First-principles data

1. N (space group C2221), at 1 GPa: HSE06+D3 minimum optical phonon frequency ω_min at the Γ point (imaginary modes negative) 62.10 1/cm
2. TiVNb2N2 (space group Imm2), same cell size and shape as TiVMo2N2: GGA-PBEsol computed energy gap 0.0 eV
3. SrCu3O4 (space group Cmmm): MACE-MPA-0 (machine-learned potential) atomic volume 14 A^3/atom
4. NiMoP2 (space group P6_3/mmc): SevenNet-l3i5 (machine-learned potential) formation energy -0.6 eV/atom
5. YZn3Al4 (space group P4/mmm): LDA computed energy gap 0.0 eV
6. Ca2AuSb (space group Fm-3m), on the lattice of Sr2AuSb: HSE computed energy gap 0.3 eV
7. Ti2MoGe2Si4 (space group C222): r²SCAN electrical resistivity at 300 K 19 micro-ohm cm
8. K3RbMgAs2 (space group R3m): r²SCAN (remark: without LO-TO splitting) highest Γ-point phonon frequency 414 1/cm
9. Nowotny–Juza lithium zinc nitride: GGA-PBEsol minimum optical phonon frequency ω_min at the Γ point (imaginary modes negative) 340.6 1/cm, κ_l,avg (300 K) 15.27 W/(m K), isotopically pure lattice thermal conductivity κ_pure at 300 K, averaged over x, y and z 18.12 W/(m K)
10. W3Ge5As (space group C2): r²SCAN+SOC computed energy gap 0.0 eV
11. Pb2Ge3SeTe4 (space group Imm2): GGA-PBEsol formation energy -0.2 eV/atom
12. Zn4SnSiO8 (space group I-4): GGA-PBEsol atomic volume 12 A^3/atom
13. L12 Pd3Sn (space group Pm-3m), +2.4% biaxial strain in the (001) plane: r²SCAN strain energy 10.92 meV/atom, average in-plane stress (tensile positive) 4.356 GPa
14. Sc3PdGa2 (space group P4/mmm): PET-OMat-S (machine-learned potential) atomic volume 19 A^3/atom
15. cubic calcium metasilicate perovskite (space group Pm-3m): HSE (remark: without LO-TO splitting) highest Γ-point phonon frequency 741 1/cm
16. Ti3Cu4Sn2 (space group P-62m): r²SCAN+SOC computed energy gap 0.0 eV
17. HfTeH2 (space group R3m): LDA formation energy -0.7 eV/atom
18. Mg3InGaO6 (space group R3m): r²SCAN atomic volume 12 A^3/atom
19. GaAlB2N4 (space group Pm), +1.5% equibiaxial strain in (010): r²SCAN-L atomic volume 8 A^3/atom
20. ordered GaP0.6Sb0.4 (space group R3m), [11-20] axis strained uniaxially by -0.8%: GGA-PBEsol atomic volume 23 A^3/atom
21. Li3Lu2ScSe6 (space group P-31m): WC atomic volume 21 A^3/atom
22. foordite (tin niobate), [100] axis strained uniaxially by -3.6%: r²SCAN computed minimum direct band gap 1.973 eV
23. CdHgZnSe3 (space group P3m1): M08-HX computed energy gap 3.4 eV
24. ScIr2NiB (space group P4/mmm): HSE formation energy -0.8 eV/atom